Calculated properties

According to HSE, PdIn2 [P4/mmm] (remark: doubtful: it includes the strain energy of another functional's geometry) has a formation energy of -0.5 eV/atom. According to GGA-PBEsol, barium triselenide (BaSe3) [Cmcm] has a formation energy of -1.0 eV/atom.